First-principles data

r²SCAN+SOC predicts that RbKBaSnI6 (space group R3, No. 146) has a formation enthalpy of -1.57 eV per atom.